First-principles data

| compound | case | method | remark | lower limit of log10 of the uptake rate on Cu(111) over that on HfO2 (150 °C) | lower limit of log10 of the uptake rate on Cu(111) over that on HfO2 (250 °C) | lower limit of log10 of the uptake rate on Cu(111) over that on HfO2 (350 °C) | upper limit of log10 of the uptake rate on Cu(111) over that on HfO2 (150 °C) | upper limit of log10 of the uptake rate on Cu(111) over that on HfO2 (250 °C) | upper limit of log10 of the uptake rate on Cu(111) over that on HfO2 (350 °C) |
|---|---|---|---|---|---|---|---|---|---|
| Cu(111) (clean) vs. a-HfO2 (6.7 OH nm⁻²) | initial uptake of dichlorobis(cyclopentadienyl)hafnium after the inhibitor bis(dimethylamino)dimethylsilane (100 Pa; a layer with a one-molecule gap in each cell wherever it stays), precursor gas at 10 Pa | transition-state theory on optB88-vdW//r²SCAN+rVV10 (no better than guessing on published processes) | r2SCAN+rVV10 missed its lab check on sticking probabilities; first steps on ideal surfaces, not a film's selectivity; one patch of a glass that a learned potential made; the limits are for a further step that takes 1 s or no time; this approach missed its lab check on selectivity; uptake on Cu(111) may be too high; uptake on HfO2 is rough | -9.2 | -10.7 | -5.9 | 1.9 | 1.4 | 1.0 |